Computed values

At the r2SCAN on r2SCAN+rVV10 geometries level, an isolated slab with 5 metal-atom layers built from bulk antipolar Pbca ZrO2 in the (010) orientation (Miller indices referred to a 10.1 × 5.3 × 5.1 Å cell, clean surface) (remark: not checked against measurements) shows a surface energy γ (mean of both faces) of 1.72 J/m2, a ΔE_tot w.r.t. the bulk P21/c phase of 590.4 meV per cation, a bulk energy difference ΔE, parent phase minus monoclinic (P21/c) phase of 39.8 meV per cation and an absolute value of the vacuum-level discontinuity across the film of 0.00 eV. According to ωB97M-V//ωB97X-D3(BJ), the gas-phase dissociation Ru(allyl)⁺ → Ru⁺ + allyl (remark: not checked against measurements; unsure, as CCSD(T) disagrees; an atom's spin-orbit lowering may be too small) has an E_diss at 0 K of 3.17 eV. According to DFT-r2SCAN, Ge incorporated on the Al sublattice next to an O self-interstitial in alpha-Al2O3 (charge -1, atom: Ge with 7 O at 1.86 to 2.27 Å, part of the defect) has a Ge Bader charge q (ground state) of 2.46 e. According to ωB97M-V without VV10//ωB97X-D3(BJ), gaseous AsH2(SMe) (name: (methanethiolato)arsine) (remark: not checked against measurements) has a rotationally averaged electronic polarisability in the static limit of 10.2 Å3. At the rev-vdW-DF2//r2SCAN+rVV10 level, SiH2I2 on clean anatase TiO2(101) (coverage 0.86 per nm², reacted: split into SiH2I (on O and Ti) and I (on Ti), 1 I-Si bond opened) (remark: not checked against measurements; other products may be lower) shows an E_ads for reactive adsorption from the gas phase (negative if exothermic) of -1.37 eV. At the DFT-r2SCAN level, Al on Zn's site next to N on O's site in InGaZnO4 [P2/m] (with its cations ordered, in its lowest form at each charge) (remark: the supercell may bias an open shell's anisotropy; not checked against measurements) shows a formation energy shift per percent of tensile biaxial (001) strain, q = +1, at E_F = E_V of 99 meV/% and a strain coefficient of the formation energy for uniaxial stress along [100], tension positive, charge state q = +1, E_F = VBM of 27 meV/%. At the RPBE//rev-vdW-DF2 level, the Si-terminated MoSi2(10-11) slab (hexagonal bulk structure) with SiH2OH adsorbed (remark: the same calculation in rev-vdW-DF2 missed its lab check; the surface itself rearranges; some starts fell apart, so it may be short-lived) shows a formation energy w.r.t. H2O(g) + SiH4(g) + H2(g) of -0.91 eV. According to r2SCAN+rVV10, Cu(111) under 3% of biaxial compression has a Cu d-band center relative to E_F, topmost layer of -2.75 eV. At the PBE0-D3(BJ) on r2SCAN+rVV10 geometries level, one HF molecule in amorphous SiBCN with 8% H (modelled as Si28B24N54C8H10) (at one cell's bottleneck, centred 2.05 Å from the nearest atom of the undisturbed glass, closest contact H to N 2.08 Å) (remark: not checked against measurements; the glass is a bond-switching model; for the intact gas, which may also react with the glass; the gas reacts beyond the saddle) shows an energy barrier for permeation from the gas phase to the highest saddle point on the most favourable path through the glass of 0.01 eV and an activation energy for diffusion, from the most stable site to the top of the easiest path through the glass of 0.69 eV. At the CCSD(T)//ωB97X-D3(BJ) level, the dissociative attachment process e + ReO2 → O + ReO⁻ in the gas phase (remark: not checked against measurements) shows a 0 K thermochemical limit for the reaction of 5.17 eV. At the r2SCAN+rVV10 level, a free-standing Hf0.5Zr0.5O2 slab (parent phase: monoclinic P21/c, orientation: (110), cation layers: 8) (Hf and Zr occupying alternate planes, -1.5% equibiaxial strain, adsorbate-free) (remark: not checked against measurements) shows a layer-averaged bond length for cation layer 1 (layer 1 at the face with the higher vacuum level) of 2.061 Å, a layer-averaged bond length for cation layer 2 (layer 1 at the face with the higher vacuum level) of 2.119 Å, a layer-averaged bond length for cation layer 3 (layer 1 at the face with the higher vacuum level) of 2.118 Å, a layer-averaged bond length for cation layer 4 (layer 1 at the face with the higher vacuum level) of 2.122 Å, a layer-averaged bond length for cation layer 5 (layer 1 at the face with the higher vacuum level) of 2.123 Å and a layer-averaged bond length for cation layer 6 (layer 1 at the face with the higher vacuum level) of 2.118 Å. According to DFT-HSE06, B on C's site next to interstitial C in 4H-SiC [P63mc] (4H polytype, charge 0, spin 1/2, on the quasi-cubic site of C, about Cs symmetry, nucleus: Si with 3 C at 1.86 to 1.87 Å and 1 B at 1.87 Å, 2.88 Å from the atom with the most spin) (remark: this charge is never the stable one; the isotropic part lacks core polarization) has an eigenvalue of A(²⁹Si) closest to zero of -116 MHz, an intermediate-magnitude principal value of the ²⁹Si hyperfine tensor of -116 MHz and a silicon-29 hyperfine interaction along the principal axis of strongest coupling of -156 MHz. According to PBE0-D3(BJ)//ωB97X-D3(BJ), the gas-phase silylation reaction SiH(CH3)3 + Si2H6 → CH3SiH(CH3)SiH3 + SiH3CH3 (remark: not checked against measurements) has an activation enthalpy at 298 K relative to the separated reactants on the singlet surface of 322.4 kJ/mol. According to B3LYP-D4/C-PCM with no outer waters, [Sc(NH3)(OH)(H2O)4]2+ in water (octahedral structure, 2S + 1 = 1) has a r(O–H) for the most positive H of 0.971 Å, a zero point energy E_ZP of 382.2 kJ/mol and a CN_Sc of 6. At the DFT-r2SCAN level, Co segregant at the Ta-terminated Rh(111)/WC-type TaN(0001) coincidence interface (A = 1.00 nm² per solute, coincidence lattice of 16:13 surface meshes, azimuthal rotation 13.9°, TaN strained by 1.5% and 1.5%) (remark: not checked against measurements; an idealized interface, with no sites tried inside the TaN; the host has moments that may be an artifact; the conductor would break within itself first) shows a surface segregation energy, substitutional solute in bulk Rh to the TaN fracture surface, negative if bound of -0.23 eV. At the r2SCAN+rVV10 level, a β-Ga2O3(001) slab in vacuum (6 cation layers, bulk space group C2/m) (ε_∥ = -2% (biaxial), both faces clean, (hkl) in the 12.2 × 3.0 × 5.8 Å setting) (remark: not checked against measurements) shows a cation-plane spacing d(1–2), numbered from the outermost plane, mean of top and bottom of 2.915 Å, a cation-plane spacing d(2–3), numbered from the outermost plane, mean of top and bottom of 2.930 Å and a cation-plane spacing d(3–4), numbered from the outermost plane, mean of top and bottom of 2.796 Å. At the HISS level, Nb incorporated on the Si sublattice in beta-Si3N4 (N↑ − N↓ equivalent to 1 μB at q = 0 and 2 μB at q = -1) (remark: from an extrapolated curve; such barriers missed their lab check, and real ones can be far lower) shows a height of the crossing point above the initial-state minimum in the configuration coordinate diagram, electron capture at q = 0 of 0.62 eV. According to ωB97M-V//ωB97X-D3(BJ), the gas-phase dissociative ionization e⁻ + SiH(NMe2)3 → Si(NMe2)3 + H⁺ + 2 e⁻ (remark: not checked against measurements) has a 0 K thermochemical limit for the reaction of 17.51 eV. At the HSE06-D3(BJ)//r2SCAN+rVV10 level, MoO2Cl2 adsorbed on 2×1 reconstruction of Si(100) with one OH and one H coadsorbed on each dimer and OH at the same end of every dimer in a row (simulation cell cross-section 1.18 nm²) (remark: not checked against measurements) shows a non-dissociative adsorption energy (negative if bound) of -1.05 eV. At the r2SCAN-D4/SMD//B3LYP-D4 level, the aqueous cleavage of the Si-N bond of Si(CH3)(NH2)2-NHSiH3 (a cluster model of SiCN) by acid hydrolysis with H3O⁺ (3 further explicit waters, etchant at 1 mol/L, associative path) (remark: this method missed its lab check) shows a ΔG(TS4) vs. separated reactants (Si–N cleavage, 25 °C) of -39.1 kJ/mol and a Gibbs free energy of the product complex relative to the separated reactants at 25 °C of -108.7 kJ/mol. At the DFT-HSE06 level, Mg incorporated on the Hf sublattice next to an O-site vacancy in monoclinic HfO2 [P2_1/c] (charge -1, spin 1/2, on the O site with 3 Hf at a mean 2.08 Å, about C1 symmetry, nucleus: O with 3 Hf at 2.08 to 2.21 Å and 1 Mg at 2.33 Å, 4.43 Å from the atom with the most spin) shows a ¹⁷O A-tensor eigenvalue of smallest magnitude of -9.94 MHz, an intermediate-magnitude principal value of the ¹⁷O hyperfine tensor of -10.2 MHz, a largest-magnitude principal value of the ¹⁷O hyperfine tensor of -22.2 MHz and an A_iso^core(¹⁷O) of 2.75 MHz. At the RPBE on r2SCAN+rVV10 geometries level, Al single atom + V_Se(top) + V_Se(bottom), same column, in free-standing 1H-MoSe2 monolayer (remark: not checked against measurements) shows an out-of-plane migration barrier through the layer from the landing site of 1.67 eV and an E_b for penetration through the sheet, from the most stable site of 1.53 eV. According to RPBE//r2SCAN+rVV10, the reaction Hf(acac)2* + F* + Hacac(g) → Hf(acac)3* + HF(g) at a top Hf atom (originally bonded to 6 F) on HfF4 (100) (1.52 nm^2 surface supercell) (remark: not checked against measurements; a state may be metastable) has a reaction energy of the ligand's uptake of 2.43 eV. At the scalar-relativistic PBE0 level, a free pair of neutral magnesium and zinc atoms (most stable electronic state found, E = 0 for the dissociated atoms) (remark: not checked against measurements) shows an interatomic potential at 1.8 Å of 4.237 eV, an interatomic potential at 2 Å of 2.290 eV, an interatomic potential at 2.2 Å of 1.187 eV, an interatomic potential at 2.4 Å of 0.571 eV, an interatomic potential at 2.6 Å of 0.235 eV and an interatomic potential at 2.8 Å of 0.059 eV.